| formula | space group | method | remark | result |
|---|---|---|---|---|
| O12 Y4 Zr3 | P1 | DD-r²SCANH with spin-orbit coupling | - | DD-r²SCANH direct–fundamental gap difference Eg,dir − Eg 0.10 eV |
| Ge1 Sm1 Ti1 | I4/mmm | DFT (r2SCAN) | 4f moments left out | net magnetization 0.7 μB/atom |